Calculated properties

r2SCAN+rVV10 + harmonic transition-state theory on rescaled r2SCAN geometries and vibrations run on CoSi in No. 198, diffusion of interstitial Cl, HCl/H₂ atmosphere at 1 bar per gas, treated as a dilute solid solution with no compound precipitation (remark: not checked against measurements; the small cell strains the interstitial, raising its energy; the small cell strains the saddle, raising its energy; one saddle of the network is mostly a move of host atoms, with an assumed prefactor; an unconverged hop may be higher; a lower path may have been missed) finished: log₁₀ of the permeability Φ (atoms m⁻¹ s⁻¹) at 100 °C = -125.2, log₁₀ of the permeability Φ (atoms m⁻¹ s⁻¹) at 400 °C = -62.2, log₁₀ of the permeability Φ (atoms m⁻¹ s⁻¹) at 800 °C = -33.0
DFT (r2SCAN) run on Mo in Im-3m, ordered alloy with Pd on 1 of 16 Mo sites, neutral Mo15Pd cell of symmetry Pm-3m, in tension along [100], other stresses relaxed finished: energy relative to the unstrained structure at 1% tensile strain = 1.6 meV per atom, energy relative to the unstrained structure at 2.5% tensile strain = 9.6 meV per atom, energy relative to the unstrained structure at 5% tensile strain = 36.0 meV per atom, energy relative to the unstrained structure at 7.5% tensile strain = 75.5 meV per atom, energy relative to the unstrained structure at 10% tensile strain = 124.4 meV per atom, energy relative to the unstrained structure at 11.2% tensile strain = 150.8 meV per atom
hybrid DFT (HSE06) run on m-HfO₂, Sn-Mg pair (Sn_Hf–Mg_Hf), minimum-energy configuration at every charge state (remark: not checked against measurements) finished: formation energy change ΔE_form of the defect in charge state 0 for a -1.5% hydrostatic change in cell volume = -8 meV, formation energy change ΔE_form of the defect in charge state 0 for a +1.5% hydrostatic change in cell volume = 24 meV, strain-induced shift in formation energy under -2% in-plane biaxial strain on (001), charge state q = 0 = -130 meV, strain-induced shift in formation energy under +2% in-plane biaxial strain on (001), charge state q = 0 = 30 meV, strain-induced shift in formation energy for charge state q = 0, uniaxial stress along [100], ε = -1% = 15 meV, strain-induced shift in formation energy for charge state q = 0, uniaxial stress along [100], ε = +1% = -12 meV
detailed balance with unit sticking on optB88-vdW//rev-vdW-DF2 run on CH2CHCHCH2 adsorbed on Hf/N-terminated HfN(100) (remark: the same calculation in rev-vdW-DF2 missed its lab check on binding energies) finished: common logarithm of the desorption rate coefficient k_des in s⁻¹ at 200 °C = -9.3, common logarithm of the desorption rate coefficient k_des in s⁻¹ at 300 °C = -4.6, common logarithm of the desorption rate coefficient k_des in s⁻¹ at 400 °C = -1.3